crystal  space group  case  functional  remark  result
gaseous [Ti(NH2)4]2  -  -  PBE0-D3(BJ)  -  r<sub>min</sub>(Ti–N), centre to ligand 1.904 Å; largest Ti-N separation between central Ti and a ligand N 2.390 Å; IAO net atomic charge on the central titanium atom 1.46 e; q<sub>Bader</sub>(Ti), central atom 2.24 e; distance between the two central atoms 2.948 Å
gaseous Ti(NMe2)3(dmae)  -  dmae: 2-dimethylaminoethoxo  PBE0-D3(BJ)  -  r<sub>min</sub>(Ti–N), centre to ligand 1.914 Å; largest Ti-N separation between central Ti and a ligand N 2.635 Å; distance from the central Ti to the ligand O atom 1.853 Å; IAO net atomic charge on the central titanium atom 1.38 e; q<sub>Bader</sub>(Ti), central atom 2.18 e
TiN  Fm-3m  under a constant hydrostatic pressure of 8 GPa, in tension along [111], other stresses relaxed, stress and strain counted from the hydrostatic state  r²SCAN  past the first instability in r2SCAN  d<sub>min</sub>(Ti–N) at peak stress (neighbor pairs of the unstrained lattice) 2.37 Å; longest Ti-N distance at maximum stress among pairs that are neighbours in the undeformed lattice 2.37 Å
gaseous Ti(NMe2)3(StBu)  -  -  PBE0-D3(BJ)  -  r<sub>min</sub>(Ti–N), centre to ligand 1.872 Å; largest Ti-N separation between central Ti and a ligand N 1.892 Å; distance from the central Ti to the ligand S atom 2.345 Å; IAO net atomic charge on the central titanium atom 1.23 e; q<sub>Bader</sub>(Ti), central atom 2.04 e
gaseous Ti(NMe2)3(hfac)  -  hfac: hexafluoroacetylacetonato  PBE0-D3(BJ)  -  r<sub>min</sub>(Ti–N), centre to ligand 1.871 Å; largest Ti-N separation between central Ti and a ligand N 1.901 Å; r<sub>min</sub>(Ti–O), centre to ligand 2.091 Å; largest Ti-O separation between central Ti and a ligand O 2.166 Å; IAO net atomic charge on the central titanium atom 1.34 e; q<sub>Bader</sub>(Ti), central atom 2.15 e
gaseous Ti(NMe2)4(NH2Me)  -  -  PBE0-D3(BJ)  -  r<sub>min</sub>(Ti–N), centre to ligand 1.920 Å; largest Ti-N separation between central Ti and a ligand N 2.420 Å; IAO net atomic charge on the central titanium atom 1.33 e; q<sub>Bader</sub>(Ti), central atom 2.15 e
gaseous Ti(NH2)2(NMe2)⁺  -  singlet, cation of: diamido(dimethylamido)titanium  ωB97X-D3(BJ)  -  shortest center-to-ligand Ti-N distance 1.812 Å; maximum centre-to-ligand Ti–N distance 1.845 Å; smallest ∠(N–Ti–N) 118 °; θ<sub>max</sub>(N–Ti–N) 121 °